Simulation summary

Task: estimate the ωB97X-D3(BJ) result for the reactant adduct in the vapor-phase ligand-exchange step SiH(OCH3)3 + AlH3 → SiH2(OCH3)2 + AlH2(CH3O) (singlet).
Answer: aluminum–oxygen distance for the bond that the reaction forms 1.97 Å and Mayer bond index of the Al-O bond that the reaction creates 0.44

Task: estimate the ωB97X-D3(BJ) result for the transition state of the gas-phase ligand exchange TaH3(CH3O)2 + AlH3 → TaH4(CH3O) + AlH2(CH3O) (singlet path).
Answer: bond-forming Al···O distance 2.30 Å and Mayer bond order (MBO) of the Al–O bond being formed 0.24

Task: estimate the ωB97X-D3(BJ) result for the product complex of the gas-phase ligand exchange Ni(acac)2 + Al(CH3)3 → Ni(acac)(CH3) + Al(acac)(CH3)2 (triplet; acac: acetylacetonate).
Answer: aluminum–oxygen distance for the bond that the reaction forms 1.85 Å and Mayer bond index of the Al-O bond that the reaction creates 0.61